Ni₂PtCo₃, (100)-oriented slab, about 11 Å thick, orientation given in the ordered crystal's axes, with iron in place of the outermost nickel by DFT (PBEsol) => mean density of states in a window of roughly ±0.2 eV centred on E_F 1.197 states/eV per atom, DOS spin polarization near E_F -68.42 %, maximum atom-resolved spin moment 2.905 Bohr magnetons
Y₄SiAs₂Se (I-4m2) by r2SCAN+D3(BJ) => mean density of states in a window of roughly ±0.2 eV centred on E_F 0.130 states/eV per atom
GaFeMnV (F-43m), (110) surface plane, film thickness 6.0 Å by DFT (r2SCAN) (remark: doubtful) => mean density of states in a window of roughly ±0.2 eV centred on E_F 0.515 states/eV per atom, DOS spin polarization near E_F -25.49 %, maximum atom-resolved spin moment 3.939 Bohr magnetons
Pt₂MgCa₂, (100)-oriented slab, around 9 Å in thickness by DFT (PBEsol) (remark: doubtful) => mean density of states in a window of roughly ±0.2 eV centred on E_F 0.445 states/eV per atom
MgPd5Zn2 (I4/mmm) by hybrid DFT (HSE06) => mean density of states in a window of roughly ±0.2 eV centred on E_F 0.175 states/eV per atom
Ir₂TiCaGe (I-4m2), (100) surface plane, film thickness 4.0 Å by r2SCAN+D3(BJ)+SOC => mean density of states in a window of roughly ±0.2 eV centred on E_F 0.829 states/eV per atom
AuCo₂Hf₂ (P4/mbm), (100) surface plane, film thickness 3.5 Å by PBEsol+SOC => mean density of states in a window of roughly ±0.2 eV centred on E_F 0.952 states/eV per atom, maximum atom-resolved spin moment 0.762 Bohr magnetons, maximum absolute site-resolved orbital moment m_orb 0.072 Bohr magnetons
AlPd₆La₂ (R-3m) by HLE17 => mean density of states in a window of roughly ±0.2 eV centred on E_F 0.760 states/eV per atom